Computed values

[DFT (r2SCAN)] MgCd2Se2S in Cc, (100) surface: surface energy γ = 0.39 J/m^2